| Crystal | Space group | Functional | Remark | Highest phonon wavenumber at q = 0 (without LO–TO splitting) [cm^-1] |
|---|---|---|---|---|
| BaCaGa intermetallic | P4/nmm | HSE06 hybrid DFT | without LO-TO splitting | 179 |
| MgHg2Zn2Se5 | Imm2 | DFT (PBEsol) | without LO-TO splitting | 310 |